First-principles data

## HfP4V6 [P-6m2, no. 187], neutral phosphorus vacancy (Vac(P)) (9-fold site), 33-atom simulation cell, with respect to the elemental phases
PET-OMat-S (machine-learned potential) results
defect formation energy: 4.34 eV